DFT results

1. Pt₂Cu₉Au in P4/mmm, no. 123: DFT-r2SCAN unscreened Drude plasma energy 6.29 eV, smallest eigenvalue of the unscreened plasma frequency tensor 6.20 eV, plasmonic figure of merit −ε′/ε″ at 633 nm 0.74, solar absorptance α_s (opaque) 30 %, T_vis of a 10 nm film 27 %, hyperbolic bandwidth 0.00 eV
2. ScPd₅Al₂ in I4/mmm, no. 139: DFT-r2SCAN plasma frequency ω_p 4.04 eV, RMS Fermi velocity 6.44 ×10⁵ m/s, ρλ 20.8 ×10⁻¹⁶ Ω m², minimum unscreened plasma frequency 3.24 eV, maximum plasma energy ħω_p 4.38 eV, product of bulk resistivity and mean free path (ρ_0λ) along the optimal axis 17.5 ×10⁻¹⁶ Ω m²
3. Hf₂RhSi₂ in P4/mbm, no. 127: DFT-r2SCAN N(E_F) with SOC 0.45 per eV per atom, binding energy per atom relative to free atoms (SOC included) 6.33 eV per atom
4. BaSrTiS4 in P21/m: r2SCAN+rVV10 shifted to the HSE06 gap threshold energy for direct absorption of 1 per micrometer 3.27 eV, calculated onset–gap separation (E_onset − E_gap) 0.14 eV, threshold energy for direct absorption of 10 per micrometer 3.54 eV, α_direct at λ = 589 nm 0.00 per μm, photovoltaic efficiency limit of a 0.5 μm film from direct optical transitions 2.4 %
5. LaAu₃Ge in Cm, no. 8: DFT-r2SCAN CIE 1976 lightness 81, redness (a*) -1, b* coordinate in CIELAB colour space 8, C* 8
6. Ca₂Pd₅As₂ in P4/mmm, no. 123: DFT-r2SCAN minimum palladium–arsenic bond distance d_min 2.45 angstrom, minimum calcium–palladium bond distance d_min 2.92 angstrom, Pd–Pd nearest-neighbor distance 2.92 angstrom
7. Sr₂PtRhN₂ in Pmmm, no. 47: DFT-r2SCAN N(E_F) with SOC 0.30 per eV per atom
8. Hf₃Cu₂ in I4/mmm, no. 139: DFT-r2SCAN real part ε_1 of the complex permittivity for 633 nm light 2.5, imaginary part of the dielectric function at 633 nm 27
9. sodium monouranate in Cmmm, no. 65: r2SCAN shifted to the HSE06 gap + SOC n(0) 1.77, electronic contribution to the dielectric constant 3.14, 589 nm refractive index 1.81, static electronic birefringence 0.248, birefringence at 589 nm 0.278, Abbe number V_d 29
10. La₇Ru₂Ga₂ in Imm2, no. 44: DFT-r2SCAN CIE 1976 lightness 81, redness (a*) 0.00, b* coordinate in CIELAB colour space 1, C* 1
11. RbBa₂PaO₅ in Immm, no. 71: DFT-r2SCAN atomic volume 20 A^3/atom
12. Rb₂Hf₆O₁₃ in C2/m, no. 12: r2SCAN shifted to the HSE06 gap threshold energy for direct absorption of 1 per micrometer 6.49 eV, calculated onset–gap separation (E_onset − E_gap) 0.34 eV, threshold energy for direct absorption of 10 per micrometer 6.77 eV, α_direct at λ = 589 nm 0.00 per μm, photovoltaic efficiency limit of a 0.5 μm film from direct optical transitions 0.0 %